Calculated properties

When the saddle point for the gas-phase Ga(CH$_{3}$)$_{3}$ + Si$_{2}$H$_{6}$ → Ga(SiH$_{3}$)(CH$_{3}$)$_{2}$ + SiH$_{3}$CH$_{3}$ silylation reaction (singlet PES) is calculated with ωB97X-D3(BJ), the length of the breaking Ga–C bond is 2.17 Å, the Ga–C Mayer BO (bond being broken) is 0.49, the interatomic distance of the Si–Si bond undergoing cleavage is 2.67 Å, the Mayer bond order of the scissile Si–Si bond is 0.52, the length of the forming Ga–Si bond is 2.48 Å and the MBO(Ga···Si) for the bond being formed is 0.48.
We ran ωB97X-D3(BJ) on ligand exchange between Ga(CH$_{3}$)$_{3}$ and SiH$_{3}$N(CH$_{3}$)$_{2}$ to give Ga(N(CH$_{3}$)$_{2}$)(CH$_{3}$)$_{2}$ and SiH$_{3}$CH$_{3}$ in the gas phase and found that its distance between the Ga and C atoms of the reacting bond in the first reactant is 1.97 Å, its MBO of the reacting Ga–C bond in reactant 1 is 1.03, its Hirshfeld charge of Ga in the first reactant is 0.52 e, its second reactant's reacting Si–N bond length is 1.72 Å, its Mayer bond order in reactant 2 of the Si–N bond involved in the reaction is 1.11 and its Si Hirshfeld charge (reactant 2) is 0.34 e.
We ran ωB97X-D3(BJ) on gaseous GaMeBr⁺ (singlet, cation of: bromo(methyl)gallium) and found that its Ga–C interatomic distance is 1.909 Å, its Ga–Br interatomic distance is 2.166 Å and its Br-Ga-C bond angle is 180 deg.
We ran ωB97X-D3(BJ) on the gas-phase silylation Ga(C2H5)3 + Si2H6 → Ga(C2H5)2(SiH3) + SiH3CH2CH3 and found that its distance between the Ga and C atoms of the reacting bond in the first reactant is 1.98 Å, its MBO of the reacting Ga–C bond in reactant 1 is 1.01, its Hirshfeld charge of Ga in the first reactant is 0.50 e, its bond length r(Si–Si) for the reacting bond of reactant 2 is 2.33 Å, its Mayer bond order for the Si-Si bond of the second reactant that undergoes reaction is 0.95 and its partial atomic charge (Hirshfeld) on the reacting silicon of the second reactant is 0.2 e.